Computed values

Formula  Symmetry  System  Theory  Remark  Principal component of A(¹⁷O) with the smallest absolute value [MHz]  Oxygen-17 hyperfine interaction tensor eigenvalue with the middle absolute value [MHz]  Principal component of A(¹⁷O) with the largest absolute value [MHz]  Core-polarisation term of the isotropic ¹⁷O HFCC [MHz]
monoclinic hafnium dioxide  P2$_{1}$/c  sulfur dopant on an oxygen site adjacent to a strontium dopant on a hafnium site (SO–SrHf), charge +1, spin 1/2, on the O site with 3 Hf at a mean 2.08 Å, about C1 symmetry, nucleus: O with 3 Hf at 2.04 to 2.13 Å, 2.55 Å from the atom with the most spin  HSE06  this charge is never the stable one  -9.12  -9.13  -36.5  7.26